First-principles data

Task: estimate the r2SCAN meta-GGA result for (10-10) cleavage with Se replacing N atoms at the fracture plane in hexagonal AlN (aluminum nitride) (P6_3mc, hexagonal) (B4 structure, planar density of selenium atoms 1.62/nm², equivalent to 1 in 4 primitive cells of the plane, zero net cell charge, atomic layers 1.79 Å apart at the cleavage plane, each half ending in Al and N) (remark: on a k-mesh that may miss the band edges).
Answer: calculated band gap at a rigid opening of 0.25 Å 0.61 eV, calculated band gap at a rigid opening of 0.45 Å 0.41 eV, calculated band gap at a rigid opening of 0.65 Å 0.20 eV, calculated band gap at a rigid opening of 0.9 Å 0.00 eV, calculated band gap at a rigid opening of 1.4 Å 0.00 eV and calculated band gap at a rigid opening of 2.2 Å 0.00 eV

Q: What does r2SCAN meta-GGA give for cubic InAs (indium arsenide) (F-43m, cubic) (uniaxial strain ⊥ (110), zero transverse strain) (remark: on a k-mesh that may miss the band edges)?
A: The calculated bandgap under a tensile strain of 15% is 0.00 eV, the calculated bandgap under a tensile strain of 18% is 0.06 eV, the calculated bandgap under a tensile strain of 21% is 0.08 eV, the calculated bandgap under a tensile strain of 24% is 0.09 eV, the calculated bandgap under a tensile strain of 27% is 0.11 eV and the calculated bandgap under a tensile strain of 30% is 0.12 eV.